DFT results

Fe$_7$Al (space group I4/mmm, #139), +3.6% biaxial strain in (001), no Poisson relaxation / HSE06 / magnetization M 2.42 μB per atom